loss of the Cp ligand from surface-bound AlH2Cp, with AlH2 and Cp both left adsorbed, on Al/Ru-terminated RuAl(110) was studied in optB88-vdW//rev-vdW-DF2 (remark: the same calculation in rev-vdW-DF2 missed its lab check; only an estimate, as no saddle converged; further bonds break past the saddle), where its apparent activation energy relative to the gas-phase reactant equals -3.23 eV.